Simulation summary

When a free-standing 0.73 nm thick (111) film of Mo (space group #229) (8 layers of atoms, upper face decorated with ordered nitrogen adatoms (5.8 nm⁻²), J ∥ [1-21], T = 300 K) is calculated with RPBE on rescaled r2SCAN geometries (remark: not checked against measurements), the Sharvin conductance per unit width with EF shifted by -0.2 eV is 6.26 G₀/nm, the Sharvin conductance per unit width with EF shifted by -0.1 eV is 5.96 G₀/nm, the Sharvin conductance per unit width with EF shifted by +0.1 eV is 3.97 G₀/nm and the Sharvin conductance per unit width with EF shifted by +0.2 eV is 5.10 G₀/nm.
We ran r2SCAN on a free-standing 3.01 nm thick (110) film of CoSi2 (space group #225) (16 atomic layers thick, [1-10] transport direction, T = 300 K) (remark: not checked against measurements) and found that its Sharvin conductance per unit width with EF shifted by -0.2 eV is 29.9 G₀/nm, its Sharvin conductance per unit width with EF shifted by -0.1 eV is 27.9 G₀/nm, its Sharvin conductance per unit width with EF shifted by +0.1 eV is 26.2 G₀/nm and its Sharvin conductance per unit width with EF shifted by +0.2 eV is 24.5 G₀/nm.
We ran PBEsol on rescaled r2SCAN geometries on a free-standing 0.64 nm thick (110) film of IrAl (space group #221) (3 layers of atoms, upper face decorated with ordered hydrogen adatoms (7.9 nm⁻²), J ∥ [1-10], T = 300 K) (remark: not checked against measurements) and found that its ballistic electrical conductance per unit transverse length is 4.33 G₀/nm, its Sharvin conductance per unit area is 0.529 ×10¹⁵ S/m², its area-normalized ballistic conductance relative to bulk is 1.65, its electrical conductivity normalized to the bulk value for the same constant relaxation time is 1.12 and its ballistic conductance relative to the clean film along the same crystal direction is 0.612.
We ran RPBE on rescaled r2SCAN geometries on a free-standing 0.44 nm thick (11-20) film of TaN (space group #187) (3 atomic layers thick, [1-100] transport direction, T = 300 K) (remark: not checked against measurements) and found that its ballistic electrical conductance per unit transverse length is 3.20 G₀/nm, its Sharvin conductance per unit area is 0.558 ×10¹⁵ S/m², its area-normalized ballistic conductance relative to bulk is 13.5, its electrical conductivity normalized to the bulk value for the same constant relaxation time is 14.7 and its majority-spin fraction of the ballistic conductance is 40 %.
When a free-standing 0.44 nm thick (101) film of Al3Ti (space group #139) (D022 structure, 5 atomic layers, both faces Al-terminated and cut 0.87 Å above the next Al layer, 300 K, current along [1-1-1]) is calculated with r2SCAN (remark: not checked against measurements; magnetic here, unlike the bulk, perhaps spuriously; functionals differ widely on its moments), the ballistic electrical conductance per unit transverse length is 2.57 G₀/nm, the Sharvin conductance per unit area is 0.457 ×10¹⁵ S/m², the area-normalized ballistic conductance relative to bulk is 0.886, the electrical conductivity normalized to the bulk value for the same constant relaxation time is 0.927 and the majority-spin fraction of the ballistic conductance is 60 %.
We ran RPBE on rescaled r2SCAN geometries on a free-standing 1.13 nm thick (110) film of MoSi2 (space group I4/mmm) (5 atomic layers, with 5.6 N atoms/nm² adsorbed in an ordered layer on the top face, 300 K, current along [1-1-1]) (remark: not checked against measurements) and found that its ballistic electrical conductance per unit transverse length is 4.12 G₀/nm, its Sharvin conductance per unit area is 0.280 ×10¹⁵ S/m², its area-normalized ballistic conductance relative to bulk is 1.93, its electrical conductivity normalized to the bulk value for the same constant relaxation time is 0.981 and its ballistic conductance relative to the clean film along the same crystal direction is 0.859.
We ran RPBE on rescaled r2SCAN geometries on a free-standing 4.97 nm thick (111) film of NiSi2 (space group #225) (atomic layers: 48, termination: Si on Ni (both faces), unrelaxed first interlayer spacing: 0.78 Å, temperature: 300 K, current direction: [1-21]) (remark: not checked against measurements) and found that its ballistic electrical conductance per unit transverse length is 33.0 G₀/nm, its Sharvin conductance per unit area is 0.505 ×10¹⁵ S/m², its area-normalized ballistic conductance relative to bulk is 0.814 and its electrical conductivity normalized to the bulk value for the same constant relaxation time is 0.661.
We ran r2SCAN on a free-standing 0.76 nm thick (100) film of Rh (space group #225) (4 layers of atoms, upper face decorated with ordered chlorine adatoms (6.9 nm⁻²), J ∥ [001], T = 300 K) (remark: not checked against measurements) and found that its ballistic electrical conductance per unit transverse length is 15.0 G₀/nm, its Sharvin conductance per unit area is 1.53 ×10¹⁵ S/m², its area-normalized ballistic conductance relative to bulk is 0.642 and its electrical conductivity normalized to the bulk value for the same constant relaxation time is 0.374.
When a free-standing 0.89 nm thick (111) film of Ir (space group #225) (4 atomic layers thick, [10-1] transport direction, T = 300 K) is calculated with r2SCAN (remark: not checked against measurements), the Sharvin conductance per unit width with EF shifted by -0.2 eV is 20.9 G₀/nm, the Sharvin conductance per unit width with EF shifted by -0.1 eV is 20.4 G₀/nm, the Sharvin conductance per unit width with EF shifted by +0.1 eV is 19.0 G₀/nm and the Sharvin conductance per unit width with EF shifted by +0.2 eV is 19.2 G₀/nm.
When a free-standing 0.61 nm thick (100) film of Al3Sc (space group #221) (3 atomic layers, Al-terminated on both sides, T = 300 K, transport along [011]) is calculated with r2SCAN (remark: not checked against measurements), the Sharvin conductance per unit width with EF shifted by -0.2 eV is 8.08 G₀/nm, the Sharvin conductance per unit width with EF shifted by -0.1 eV is 7.11 G₀/nm, the Sharvin conductance per unit width with EF shifted by +0.1 eV is 4.17 G₀/nm and the Sharvin conductance per unit width with EF shifted by +0.2 eV is 4.00 G₀/nm.
We ran PBEsol + non-self-consistent spin-orbit coupling on rescaled r2SCAN geometries on a free-standing 2.95 nm thick (110) film of RhAl (space group #221) (14 atomic layers thick, [1-10] transport direction, T = 300 K) (remark: not checked against measurements) and found that its Sharvin conductance per unit width with EF shifted by -0.2 eV is 13.0 G₀/nm, its Sharvin conductance per unit width with EF shifted by -0.1 eV is 13.0 G₀/nm, its Sharvin conductance per unit width with EF shifted by +0.1 eV is 14.9 G₀/nm and its Sharvin conductance per unit width with EF shifted by +0.2 eV is 17.6 G₀/nm.
When a free-standing 0.62 nm thick (100) film of Au (space group #225) (3 atomic layers thick, [011] transport direction, T = 300 K) is calculated with PBEsol + non-self-consistent spin-orbit coupling on rescaled r2SCAN geometries (remark: not checked against measurements), the Sharvin conductance per unit width with EF shifted by -0.2 eV is 7.50 G₀/nm, the Sharvin conductance per unit width with EF shifted by -0.1 eV is 7.68 G₀/nm, the Sharvin conductance per unit width with EF shifted by +0.1 eV is 7.93 G₀/nm and the Sharvin conductance per unit width with EF shifted by +0.2 eV is 7.86 G₀/nm.
When a free-standing 1.2 nm thick (110) film of CoAl (space group #221) (6 layers of atoms, upper face decorated with ordered fluorine adatoms (8.9 nm⁻²), J ∥ [1-10], T = 300 K) is calculated with r2SCAN on rescaled PBEsol geometries (remark: not checked against measurements), the ballistic electrical conductance per unit transverse length is 5.52 G₀/nm, the Sharvin conductance per unit area is 0.358 ×10¹⁵ S/m², the area-normalized ballistic conductance relative to bulk is 0.943, the electrical conductivity normalized to the bulk value for the same constant relaxation time is 0.577 and the ballistic conductance relative to the clean film along the same crystal direction is 0.842.
We ran PBEsol + non-self-consistent spin-orbit coupling on rescaled r2SCAN geometries on a free-standing 0.82 nm thick (110) film of RuSi (space group #221) (4 atomic layers thick, [1-10] transport direction, T = 300 K) (remark: not checked against measurements) and found that its Sharvin conductance per unit width with EF shifted by -0.2 eV is 6.54 G₀/nm, its Sharvin conductance per unit width with EF shifted by -0.1 eV is 6.58 G₀/nm, its Sharvin conductance per unit width with EF shifted by +0.1 eV is 5.82 G₀/nm and its Sharvin conductance per unit width with EF shifted by +0.2 eV is 5.38 G₀/nm.
We ran r2SCAN on a free-standing 0.49 nm thick (110) film of ZrN (space group #225) (3 atomic layers thick, [1-10] transport direction, T = 300 K) (remark: not checked against measurements; magnetic here, unlike the bulk, perhaps spuriously) and found that its Sharvin conductance per unit width with EF shifted by -0.2 eV is 5.08 G₀/nm, its Sharvin conductance per unit width with EF shifted by -0.1 eV is 5.44 G₀/nm, its Sharvin conductance per unit width with EF shifted by +0.1 eV is 4.97 G₀/nm and its Sharvin conductance per unit width with EF shifted by +0.2 eV is 5.05 G₀/nm.
We ran PBEsol on rescaled r2SCAN geometries on a free-standing 0.72 nm thick (100) film of NiAl (space group #221) (5 atomic layers, Al-terminated on both sides, ordered Cl adlayer of 6.1 atoms/nm² on the top surface, T = 300 K, transport along [010]) (remark: not checked against measurements) and found that its Sharvin conductance per unit width with EF shifted by -0.2 eV is 9.16 G₀/nm, its Sharvin conductance per unit width with EF shifted by -0.1 eV is 8.04 G₀/nm, its Sharvin conductance per unit width with EF shifted by +0.1 eV is 8.40 G₀/nm and its Sharvin conductance per unit width with EF shifted by +0.2 eV is 8.84 G₀/nm.